* Ba₃V₂S₈ in R3̄m, conduction-band electrons: HSE06+SOC Seebeck coefficient at 900 K (doping 1e+18 per cm³) -769 μV/K, Seebeck coefficient at 900 K (doping 1e+19 per cm³) -571 μV/K, Seebeck coefficient at 900 K (doping 1e+20 per cm³) -372 μV/K, Seebeck coefficient at 900 K (doping 1e+21 per cm³) -173 μV/K
* CsCu₂Br₃ in Cmcm, conduction-band electrons: r²SCAN+SOC Seebeck coefficient at 900 K (doping 1e+18 per cm³) -505 μV/K, Seebeck coefficient at 900 K (doping 1e+19 per cm³) -309 μV/K, Seebeck coefficient at 900 K (doping 1e+20 per cm³) -134 μV/K
* Rb₂GeSe₃ in C2/m, conduction-band electrons: r²SCAN+SOC Seebeck coefficient at 900 K (doping 1e+18 per cm³) -658 μV/K, Seebeck coefficient at 900 K (doping 1e+19 per cm³) -460 μV/K, Seebeck coefficient at 900 K (doping 1e+20 per cm³) -265 μV/K, Seebeck coefficient at 900 K (doping 1e+21 per cm³) -87 μV/K
* rock-salt BaS in Fm3̄m, conduction-band electrons: r²SCAN+SOC Seebeck coefficient at 900 K (doping 1e+18 per cm³) -646 μV/K, Seebeck coefficient at 900 K (doping 1e+19 per cm³) -448 μV/K, Seebeck coefficient at 900 K (doping 1e+20 per cm³) -255 μV/K, Seebeck coefficient at 900 K (doping 1e+21 per cm³) -94 μV/K
* Te₂SO₇ in Pmn2₁, conduction-band electrons: HSE06+SOC Seebeck coefficient at 900 K (doping 1e+18 per cm³) -758 μV/K, Seebeck coefficient at 900 K (doping 1e+19 per cm³) -560 μV/K, Seebeck coefficient at 900 K (doping 1e+20 per cm³) -363 μV/K, Seebeck coefficient at 900 K (doping 1e+21 per cm³) -174 μV/K
* Cu₂CdGeTe₂Se₂ in C2, conduction-band electrons: r²SCAN+SOC (remark: The undoped crystal's own electrons and holes change the coefficient by 10 μV/K or more up to 10¹⁹ per cm³ at 600 K and up to 10¹⁹ at 900 K, and the second set's often at heavier doping and lower temperature too. Those values hang on the gap, and on giving electrons and holes the same relaxation time. r2SCAN usually makes a gap too narrow. HSE06 gives these bands a gap of 0.69 eV) Seebeck coefficient at 900 K (doping 1e+18 per cm³) -103 μV/K, Seebeck coefficient at 900 K (doping 1e+19 per cm³) -156 μV/K, Seebeck coefficient at 900 K (doping 1e+20 per cm³) -157 μV/K
* Ca₃AsBr₃ in Pm3̄m, conduction-band electrons: r²SCAN+SOC Seebeck coefficient at 900 K (doping 1e+18 per cm³) -668 μV/K, Seebeck coefficient at 900 K (doping 1e+19 per cm³) -471 μV/K, Seebeck coefficient at 900 K (doping 1e+20 per cm³) -276 μV/K, Seebeck coefficient at 900 K (doping 1e+21 per cm³) -110 μV/K
* Bi₂MgTe₄ in R3̄m, hole carriers: r²SCAN+SOC (remark: The undoped crystal's own electrons and holes change the coefficient by 10 μV/K or more up to 10¹⁹ per cm³ at 600 K and up to 10²⁰ at 900 K, and the second set's often at heavier doping and lower temperature too. Those values, of which some even have their sign reversed, hang on the gap, and on giving electrons and holes the same relaxation time. r2SCAN usually makes a gap too narrow. HSE06 gives these bands a gap of 0.32 eV) Seebeck coefficient at 900 K (doping 1e+18 per cm³) -44 μV/K, Seebeck coefficient at 900 K (doping 1e+19 per cm³) 63 μV/K, Seebeck coefficient at 900 K (doping 1e+20 per cm³) 234 μV/K, Seebeck coefficient at 900 K (doping 1e+21 per cm³) 142 μV/K
* Ag₆TaVS₈ in P4̄m2, conduction-band electrons: r²SCAN+SOC (remark: The undoped crystal's own electrons and holes change the coefficient by 10 μV/K or more up to 10¹⁸ per cm³ at 600 K and up to 10¹⁹ at 900 K, and the second set's often at heavier doping and lower temperature too. Those values, of which some even have their sign reversed, hang on the gap, and on giving electrons and holes the same relaxation time. r2SCAN usually makes a gap too narrow. HSE06 gives these bands a gap of 1.84 eV; The electrons are so heavy that they may hop rather than move in bands, which the calculation assumes) Seebeck coefficient at 900 K (doping 1e+18 per cm³) 469 μV/K, Seebeck coefficient at 900 K (doping 1e+19 per cm³) -331 μV/K, Seebeck coefficient at 900 K (doping 1e+20 per cm³) -366 μV/K, Seebeck coefficient at 900 K (doping 1e+21 per cm³) -164 μV/K
* CaSnS₂ in P2₁/m, conduction-band electrons: HSE06+SOC Seebeck coefficient at 900 K (doping 1e+18 per cm³) -445 μV/K, Seebeck coefficient at 900 K (doping 1e+19 per cm³) -290 μV/K, Seebeck coefficient at 900 K (doping 1e+20 per cm³) -135 μV/K
* NaSr₂IO₆ in P2₁/c, hole carriers: r²SCAN+SOC (remark: The holes are so heavy that they may hop rather than move in bands, which the calculation assumes) Seebeck coefficient at 900 K (doping 1e+18 per cm³) 890 μV/K, Seebeck coefficient at 900 K (doping 1e+19 per cm³) 692 μV/K, Seebeck coefficient at 900 K (doping 1e+20 per cm³) 494 μV/K, Seebeck coefficient at 900 K (doping 1e+21 per cm³) 296 μV/K
* Ca₃Al₂Ge₂ in Immm, hole carriers: r²SCAN+SOC (remark: The undoped crystal's own electrons and holes change the coefficient by 10 μV/K or more up to 10²¹ per cm³ at 300 K, up to 10²¹ at 600 K and up to 10²¹ at 900 K, and the second set's often at heavier doping and lower temperature too. Those values, of which some even have their sign reversed, hang on the overlap, and on giving electrons and holes the same relaxation time. r2SCAN can close a real gap. HSE06 gives these bands no gap) Seebeck coefficient at 900 K (doping 1e+18 per cm³) -4 μV/K, Seebeck coefficient at 900 K (doping 1e+19 per cm³) -4 μV/K, Seebeck coefficient at 900 K (doping 1e+20 per cm³) -4 μV/K, Seebeck coefficient at 900 K (doping 1e+21 per cm³) -8 μV/K